Calculated properties

Crystal  Space group  Method  Volume [Å³ per atom]
orthorhombic Sc4Zn3AgSn4  Imm2  N12  20